First-principles data

formula  case  functional  remark  quadrupole coupling C_Q of ¹⁷O [MHz]  field-gradient asymmetry η
InGaZnO4 in the amorphous state  O atom (bonded to 1 In, 1 Ga and 2 Zn; 3.91 Å from the defect) at interstitial H (charge -1; as a hydroxyl; nearest metals Ga at 2.2 Å, Zn at 2.3 Å, Ga at 2.7 Å, Ga at 2.7 Å and In at 3.0 Å)  r2SCAN  such values missed their lab check; a learned potential made the glass; metals trap two of the electrons, and in HSE06 such forms are almost never as stable as charge +1  -2.39  0.72